Simulation summary

gas-phase reaction SeH(SH) → SeH + SH
functional: a collision-limit estimate on ωB97M-V//PBE0-D3(BJ)
remark: not checked against measurements
maximum possible log10 k∞ at 200 °C, k∞ in s⁻¹: -9.2
maximum possible log10 k∞ at 300 °C, k∞ in s⁻¹: -4.7
maximum possible log10 k∞ at 400 °C, k∞ in s⁻¹: -1.6

the gas-phase reaction [V(NHMe)4]2 → 2 V(NHMe)4
functional: a collision-limit estimate on r2SCAN-D4//PBE0-D3(BJ)
remark: not checked against measurements; a ground state's spin is unsure; at the collision or kT/h limit
maximum possible log10 k∞ at 200 °C, k∞ in s⁻¹: 13.0

gas-phase reaction TiH(OMe)3 → TiH(OMe)2 + OMe
functional: a collision-limit estimate on CCSD(T)//PBE0-D3(BJ)
remark: not checked against measurements
maximum possible log10 k∞ at 200 °C, k∞ in s⁻¹: -28.7
maximum possible log10 k∞ at 300 °C, k∞ in s⁻¹: -20.2
maximum possible log10 k∞ at 400 °C, k∞ in s⁻¹: -14.3

gas-phase reaction ZnHF → ZnF + H
functional: a collision-limit estimate on PBE0-D3(BJ)
remark: not checked against measurements
maximum possible log10 k∞ at 200 °C, k∞ in s⁻¹: -19.3
maximum possible log10 k∞ at 300 °C, k∞ in s⁻¹: -13.1
maximum possible log10 k∞ at 400 °C, k∞ in s⁻¹: -8.7

the gas-phase reaction Ti(nPr)(NMe2)3 → Ti(NMe2)3 + nPr
functional: a collision-limit estimate on PBE0-D3(BJ)
remark: not checked against measurements
maximum possible log10 k∞ at 200 °C, k∞ in s⁻¹: -6.7
maximum possible log10 k∞ at 300 °C, k∞ in s⁻¹: -2.0
maximum possible log10 k∞ at 400 °C, k∞ in s⁻¹: 1.2

gas-phase reaction Mo(NtBu)2(NEtMe)2 → Mo(NtBu)2(NEtMe) + NEtMe
functional: a collision-limit estimate on ωB97M(2)//PBE0-D3(BJ)
remark: not checked against measurements
maximum possible log10 k∞ at 200 °C, k∞ in s⁻¹: -14.1
maximum possible log10 k∞ at 300 °C, k∞ in s⁻¹: -7.9
maximum possible log10 k∞ at 400 °C, k∞ in s⁻¹: -3.6

gas-phase reaction Ag(hfac)(CO) → Ag(hfac) + CO, hfac: hexafluoroacetylacetonato
functional: a collision-limit estimate on ωB97M-V//PBE0-D3(BJ)
remark: not checked against measurements
maximum possible log10 k∞ at 200 °C, k∞ in s⁻¹: 8.2
maximum possible log10 k∞ at 300 °C, k∞ in s⁻¹: 9.8
maximum possible log10 k∞ at 400 °C, k∞ in s⁻¹: 11.0

gas-phase reaction Zr(NH2)(OMe)3 → Zr(OMe)3 + NH2
functional: a collision-limit estimate on CCSD(T)//PBE0-D3(BJ)
remark: not checked against measurements
maximum possible log10 k∞ at 200 °C, k∞ in s⁻¹: -26.0
maximum possible log10 k∞ at 300 °C, k∞ in s⁻¹: -18.2
maximum possible log10 k∞ at 400 °C, k∞ in s⁻¹: -12.8

the gas-phase reaction WOCl4(NCMe) → WOCl4 + MeCN, NCMe: acetonitrile
functional: a collision-limit estimate on ωB97M-V//PBE0-D3(BJ)
remark: not checked against measurements
maximum possible log10 k∞ at 200 °C, k∞ in s⁻¹: 9.8
maximum possible log10 k∞ at 300 °C, k∞ in s⁻¹: 11.0
maximum possible log10 k∞ at 400 °C, k∞ in s⁻¹: 11.9

gas-phase reaction TiCpH3 → TiCpH2 + H
functional: a collision-limit estimate on r2SCAN-D4//PBE0-D3(BJ)
remark: not checked against measurements
maximum possible log10 k∞ at 200 °C, k∞ in s⁻¹: -9.3
maximum possible log10 k∞ at 300 °C, k∞ in s⁻¹: -4.5
maximum possible log10 k∞ at 400 °C, k∞ in s⁻¹: -1.2

gas-phase reaction TeCl(NCO) → TeCl + NCO
functional: a collision-limit estimate on r2SCAN-D4//PBE0-D3(BJ)
remark: not checked against measurements; spin-orbit coupling is treated only roughly
maximum possible log10 k∞ at 200 °C, k∞ in s⁻¹: -9.0
maximum possible log10 k∞ at 300 °C, k∞ in s⁻¹: -4.5
maximum possible log10 k∞ at 400 °C, k∞ in s⁻¹: -1.3

gas-phase reaction Zn(CH2SiMe3)Cl → ZnCl + CH2SiMe3
functional: a collision-limit estimate on ωB97M(2)//PBE0-D3(BJ)
remark: not checked against measurements
maximum possible log10 k∞ at 200 °C, k∞ in s⁻¹: -16.5
maximum possible log10 k∞ at 300 °C, k∞ in s⁻¹: -10.2
maximum possible log10 k∞ at 400 °C, k∞ in s⁻¹: -5.9

the gas-phase reaction InF2(OH) → InF2 + OH
functional: a collision-limit estimate on ωB97M(2)//PBE0-D3(BJ)
remark: not checked against measurements
maximum possible log10 k∞ at 200 °C, k∞ in s⁻¹: -19.8
maximum possible log10 k∞ at 300 °C, k∞ in s⁻¹: -13.3
maximum possible log10 k∞ at 400 °C, k∞ in s⁻¹: -8.8

gas-phase reaction W(OMe)6 → W(OMe)5 + OMe
functional: a collision-limit estimate on PBE0-D3(BJ)
remark: not checked against measurements
maximum possible log10 k∞ at 200 °C, k∞ in s⁻¹: -13.4
maximum possible log10 k∞ at 300 °C, k∞ in s⁻¹: -7.6
maximum possible log10 k∞ at 400 °C, k∞ in s⁻¹: -3.5

gas-phase reaction SF5 → SF4 + F
functional: a collision-limit estimate on r2SCAN-D4//PBE0-D3(BJ)
remark: not checked against measurements
maximum possible log10 k∞ at 200 °C, k∞ in s⁻¹: -4.2
maximum possible log10 k∞ at 300 °C, k∞ in s⁻¹: -0.4
maximum possible log10 k∞ at 400 °C, k∞ in s⁻¹: 2.2

the gas-phase reaction SiMe → Si + Me
functional: a collision-limit estimate on ωB97M(2)//PBE0-D3(BJ)
remark: not checked against measurements
maximum possible log10 k∞ at 200 °C, k∞ in s⁻¹: -16.1
maximum possible log10 k∞ at 300 °C, k∞ in s⁻¹: -10.5
maximum possible log10 k∞ at 400 °C, k∞ in s⁻¹: -6.5

gas-phase reaction TiFCl3 → TiFCl2 + Cl
functional: a collision-limit estimate on PBE0-D3(BJ)
remark: not checked against measurements
maximum possible log10 k∞ at 200 °C, k∞ in s⁻¹: -23.8
maximum possible log10 k∞ at 300 °C, k∞ in s⁻¹: -16.6
maximum possible log10 k∞ at 400 °C, k∞ in s⁻¹: -11.6

gas-phase reaction Cr(C6H6)(CO)3 → Cr(C6H6)(CO)2 + CO
functional: a collision-limit estimate on CCSD(T)//PBE0-D3(BJ)
remark: not checked against measurements; a ground state's spin is unsure; the program warned about an electronic state
maximum possible log10 k∞ at 200 °C, k∞ in s⁻¹: -3.8
maximum possible log10 k∞ at 300 °C, k∞ in s⁻¹: 0.2
maximum possible log10 k∞ at 400 °C, k∞ in s⁻¹: 3.0

gas-phase reaction MgPhCl → MgCl + Ph
functional: a collision-limit estimate on r2SCAN-D4//PBE0-D3(BJ)
remark: not checked against measurements
maximum possible log10 k∞ at 200 °C, k∞ in s⁻¹: -11.8
maximum possible log10 k∞ at 300 °C, k∞ in s⁻¹: -6.6
maximum possible log10 k∞ at 400 °C, k∞ in s⁻¹: -2.9

the gas-phase reaction ZrCl3(Me-amd) → ZrCl3 + Me-amd, Me-amd: N,N'-dimethylacetamidinato
functional: a collision-limit estimate on r2SCAN-D4//PBE0-D3(BJ)
remark: not checked against measurements
maximum possible log10 k∞ at 200 °C, k∞ in s⁻¹: -29.6
maximum possible log10 k∞ at 300 °C, k∞ in s⁻¹: -21.1
maximum possible log10 k∞ at 400 °C, k∞ in s⁻¹: -15.2

gas-phase reaction CoCp(CO)(OH2) → CoCp(OH2) + CO
functional: a collision-limit estimate on ωB97M(2)//PBE0-D3(BJ)
remark: not checked against measurements; a ground state's spin is unsure
maximum possible log10 k∞ at 200 °C, k∞ in s⁻¹: 0.8
maximum possible log10 k∞ at 300 °C, k∞ in s⁻¹: 3.7
maximum possible log10 k∞ at 400 °C, k∞ in s⁻¹: 5.7

gas-phase reaction Fe(C5Me5)2 → Fe(C5Me5) + C5Me5
functional: a collision-limit estimate on r2SCAN-D4//PBE0-D3(BJ)
remark: not checked against measurements; the functionals disagree widely
maximum possible log10 k∞ at 200 °C, k∞ in s⁻¹: -25.7
maximum possible log10 k∞ at 300 °C, k∞ in s⁻¹: -17.0
maximum possible log10 k∞ at 400 °C, k∞ in s⁻¹: -11.0

gas-phase reaction Fe(vtms)(CO)4 → Fe(CO)4 + SiMe3(vinyl), vtms: vinyltrimethylsilane
functional: a collision-limit estimate on ωB97M-V//PBE0-D3(BJ)
remark: not checked against measurements; unsure, as CCSD(T) disagrees; a ground state's spin is unsure
maximum possible log10 k∞ at 200 °C, k∞ in s⁻¹: 8.6
maximum possible log10 k∞ at 300 °C, k∞ in s⁻¹: 10.8
maximum possible log10 k∞ at 400 °C, k∞ in s⁻¹: 12.4

gas-phase reaction TaCl4(OMe) → TaCl3(OMe) + Cl
functional: a collision-limit estimate on PBE0-D3(BJ)
remark: not checked against measurements
maximum possible log10 k∞ at 200 °C, k∞ in s⁻¹: -24.3
maximum possible log10 k∞ at 300 °C, k∞ in s⁻¹: -17.0
maximum possible log10 k∞ at 400 °C, k∞ in s⁻¹: -12.0

gas-phase reaction ZrCl3(iPr-amd) → ZrCl3 + iPr-amd, iPr-amd: N,N'-diisopropylacetamidinato
functional: a collision-limit estimate on ωB97M-V//PBE0-D3(BJ)
remark: not checked against measurements
maximum possible log10 k∞ at 200 °C, k∞ in s⁻¹: -31.0
maximum possible log10 k∞ at 300 °C, k∞ in s⁻¹: -22.1
maximum possible log10 k∞ at 400 °C, k∞ in s⁻¹: -15.8

the gas-phase reaction InCl2(OEt) → InCl(OEt) + Cl
functional: a collision-limit estimate on CCSD(T)//PBE0-D3(BJ)
remark: not checked against measurements
maximum possible log10 k∞ at 200 °C, k∞ in s⁻¹: -22.7
maximum possible log10 k∞ at 300 °C, k∞ in s⁻¹: -15.8
maximum possible log10 k∞ at 400 °C, k∞ in s⁻¹: -10.9

gas-phase reaction Ti(NCO)4 → Ti(NCO)3 + NCO
functional: a collision-limit estimate on ωB97M(2)//PBE0-D3(BJ)
remark: not checked against measurements
maximum possible log10 k∞ at 200 °C, k∞ in s⁻¹: -25.2
maximum possible log10 k∞ at 300 °C, k∞ in s⁻¹: -17.4
maximum possible log10 k∞ at 400 °C, k∞ in s⁻¹: -11.9

the gas-phase reaction GeF4(py) → GeF4 + pyridine, py: pyridine
functional: a collision-limit estimate on CCSD(T)//PBE0-D3(BJ)
remark: not checked against measurements
maximum possible log10 k∞ at 200 °C, k∞ in s⁻¹: 9.4
maximum possible log10 k∞ at 300 °C, k∞ in s⁻¹: 10.8
maximum possible log10 k∞ at 400 °C, k∞ in s⁻¹: 11.8

gas-phase reaction LaCp3(thf) → LaCp3 + THF, thf: tetrahydrofuran
functional: a collision-limit estimate on r2SCAN-D4//PBE0-D3(BJ)
remark: not checked against measurements
maximum possible log10 k∞ at 200 °C, k∞ in s⁻¹: 10.6
maximum possible log10 k∞ at 300 °C, k∞ in s⁻¹: 12.0
maximum possible log10 k∞ at 400 °C, k∞ in s⁻¹: 12.9

the gas-phase reaction Lu(NEt2)3 → Lu(NEt2)2 + NEt2
functional: a collision-limit estimate on ωB97M(2)//PBE0-D3(BJ)
remark: not checked against measurements
maximum possible log10 k∞ at 200 °C, k∞ in s⁻¹: -18.4
maximum possible log10 k∞ at 300 °C, k∞ in s⁻¹: -11.6
maximum possible log10 k∞ at 400 °C, k∞ in s⁻¹: -6.8

gas-phase reaction ZnMe(NMe2) → Zn(NMe2) + Me
functional: a collision-limit estimate on CCSD(T)//PBE0-D3(BJ)
remark: not checked against measurements
maximum possible log10 k∞ at 200 °C, k∞ in s⁻¹: -18.0
maximum possible log10 k∞ at 300 °C, k∞ in s⁻¹: -11.7
maximum possible log10 k∞ at 400 °C, k∞ in s⁻¹: -7.2

gas-phase reaction [LaF3]2 → 2 LaF3
functional: a collision-limit estimate on ωB97M-V//PBE0-D3(BJ)
remark: not checked against measurements
maximum possible log10 k∞ at 200 °C, k∞ in s⁻¹: -5.3
maximum possible log10 k∞ at 300 °C, k∞ in s⁻¹: -1.1
maximum possible log10 k∞ at 400 °C, k∞ in s⁻¹: 1.8